Q: What does WC give for PbSiO₃ [Pm3̄m, cubic]?
A: The directionally averaged hole effective mass (harmonic mean) is 0.466 m_0.

Q: What does r2SCAN+D3(BJ) give for C₁₆H₁₂N₂O₈PtS₄ [P1̄, triclinic] (at 2 GPa) (remark: doubtful)?
A: The directionally averaged hole effective mass (harmonic mean) is 9.175 m_0.